formula; symmetry; method; remark; electron band mass [m0]
Ca3Cl3Sb; Pm-3m; WC; -; 0.41
GaLiPdTi; F-43m; TPSS; -; 2.22
CsK4H5; C2/m; r2SCAN meta-GGA; -; 0.60
Ga3PAsSb; C222; HSE06 hybrid DFT; -; 0.08
HRbSn; P2_1/m; r2SCAN meta-GGA; -; 0.17
SrSnPbTe3; Imm2; r2SCAN+SOC; -; 0.15
AlCuInLiS2Te2; P1; GGA-PBEsol; -; 0.18
RbBa2TlI6; R3; PBEsol+D3; doubtful; 1.25
AlGeO3; P-31m; optPBE-vdW; -; 0.40
NaGeP; R3m; GGA-PBEsol; -; 0.27
ClPbTeTl; R3m; WC; -; 0.21
MgSe2Te2Zn3; P3m1; PBEsol+D3; -; 0.09
BrHfISe2; C2; HSE06+D3(BJ); -; 0.59
AlCu2InSSe3; P1; r2SCAN meta-GGA; -; 0.13
AsBaCaIn2P; C2/m; r2SCAN+SOC; doubtful; 0.18
BeZnTeS; Pm; GGA-PBEsol; -; 0.27
Cs2H6Sn; P-3m1; r2SCAN+SOC; -; 0.40
Ba2CaPbSe4; P2/m; r2SCAN+rVV10; doubtful; 0.45
Br3Cl4I; Pm; HSE06+D3(BJ); -; 1.82
CdMgSSe; Cm; GGA-PBEsol; -; 0.16
Ge2PtS4Se2; Cm; DFT-LDA; -; 0.45
YAuO2; R-3m; r2SCAN meta-GGA; -; 0.42
Cu2MnS4Zr; Fmm2; r2SCAN meta-GGA; -; 0.62
Ba2InO6Ru; Fm-3m; TASK; not the ground state; 1.80